Simulation summary

Calculations on tetragonal CdO$_2$Pb$_4$S$_{12}$Sr$_4$Zn (space group P$\bar{4}$) with MACE-MPA-0 (machine-learned potential) yield a formation energy of -0.97 eV per atom.
Calculations on tetragonal FrRb$_2$TaTe$_4$ (space group I$\bar{4}$2m) with r2SCAN meta-GGA yield a formation energy of -0.97 eV per atom.
With MS-B86bl, we obtain for tetragonal Al$_3$AuNi$_4$ (space group P4/mmm) (remark: doubtful: it includes the strain energy of another functional's geometry) a formation energy of -0.55 eV per atom.
Calculations on monoclinic Cd$_2$GaLiSSe$_3$ (space group Cc) with MS0 (remark: doubtful: it includes the strain energy of another functional's geometry) yield a formation energy of -0.78 eV per atom.
Calculations on Au2NiSn (space group P4/mmm) with HSE06 hybrid DFT yield a formation energy of 0.08 eV per atom.
Calculations on trigonal As$_2$Se$_5$Sn$_2$ (space group P$\bar{3}$m1) (P$\bar{3}$m1 ordering, 0% unlike pairs) with PET-MAD-S 1.6 (machine-learned potential) (remark: doubtful: it includes the strain energy of another functional's geometry) yield a formation energy of -0.16 eV per atom.
Calculations on orthorhombic In$_2$La$_2$MgZn (space group Cmme) with r²SCAN+SOC yield a formation energy of -0.43 eV per atom.
Calculations on rhombohedral HgMg$_4$SSe$_4$ (space group R3m) with r2SCAN meta-GGA yield a formation energy of -1.24 eV per atom.
Calculations on rhombohedral Ba$_3$NiO$_4$ (space group R$\bar{3}$c) with GGA-PBEsol yield a formation energy of -2.23 eV per atom.
Calculations on rhombohedral LaO$_6$Sn$_2$Ta (space group R$\bar{3}$) with LAK (remark: doubtful: it includes the strain energy of another functional's geometry) yield a formation energy of -2.58 eV per atom.
Calculations on monoclinic C$_5$H$_3$Cl$_2$HgI$_2$Bi (space group C2/c) with MS1 (remark: doubtful: it includes the strain energy of another functional's geometry) yield a formation energy of 0.05 eV per atom.
Calculations on rhombohedral CdF$_6$Hf (space group R$\bar{3}$) with RPA@r²SCAN (remark: doubtful: it includes the strain energy of another functional's geometry) yield a formation energy of -3.33 eV per atom.
With HSE06 hybrid DFT, we obtain for tetragonal Ca$_2$O$_4$Ti (space group I4/mmm) a formation energy of -3.21 eV per atom.
With r2SCAN meta-GGA, we obtain for trigonal F$_6$Li$_2$Sn (space group P321) a formation energy of -2.96 eV per atom.
Calculations on rhombohedral CaCl$_6$Sn (space group R$\bar{3}$) with r2SCAN meta-GGA yield a formation energy of -1.69 eV per atom.
Calculations on TaV3Au8 (space group Immm) with r2SCAN meta-GGA yield a formation energy of 0.03 eV per atom.
Calculations on monoclinic BiCoTi$_3$ (space group P2$_1$/m) with PET-OMat-S (machine-learned potential) yield a formation energy of -0.21 eV per atom.
With r2SCAN meta-GGA, we obtain for triclinic BiH$_{56}$I$_9$N$_4$Si$_{24}$ (space group P$\bar{1}$) a formation energy of -0.13 eV per atom.
Calculations on rhombohedral Al$_3$As$_2$In$_4$P$_5$ (space group R3m) with PET-MAD-S 1.6 (machine-learned potential) yield a formation energy of -0.48 eV per atom.
Calculations on monoclinic CaClI (space group C2/m) with r²SCAN+rVV10 yield a formation energy of -2.42 eV per atom.
With r²SCAN+D3(BJ), we obtain for monoclinic C$_{20}$H$_{18}$ (space group C2) a formation energy of -0.05 eV per atom.
With r2SCAN meta-GGA, we obtain for Ru5Cu2Ni (space group R-3m) (remark: doubtful: it includes the strain energy of another functional's geometry) a formation energy of 0.40 eV per atom.
With r2SCAN meta-GGA, we obtain for monoclinic Cs$_2$Hg$_2$S$_3$ (space group C2/m) a formation energy of -0.75 eV per atom.
With DFT-LDA, we obtain for tetragonal GaSiV$_4$ (space group P4/mmm) a formation energy of -0.37 eV per atom.
Calculations on trigonal Mo$_2$Se$_8$Sn (space group P$\bar{3}$m1) with rVV10 yield a formation energy of 0.00 eV per atom.
Calculations on tetragonal FIRb (space group I4/mmm) with GGA-PBEsol yield a formation energy of -1.87 eV per atom.
With optB88-vdW, we obtain for tetragonal Hf$_3$Si$_2$ (space group P4/mbm) a formation energy of -0.75 eV per atom.
With rVV10, we obtain for monoclinic ReSTe (space group Cm) a formation energy of -0.13 eV per atom.
With r²SCAN+rVV10, we obtain for Ti2Sb (space group Pnma) (remark: doubtful: it includes the strain energy of another functional's geometry) a formation energy of -0.54 eV per atom.
Calculations on ZnBAsO5 (space group P3121) with MACE-MPA-0 (machine-learned potential) yield a formation energy of -1.67 eV per atom.
Calculations on cubic Cd$_3$OSn (space group Pm$\bar{3}$m) with optB88-vdW yield a formation energy of -0.26 eV per atom.
With MACE-MPA-0 (machine-learned potential), we obtain for orthorhombic Ga$_8$SeTe$_3$ (space group Amm2) a formation energy of -0.11 eV per atom.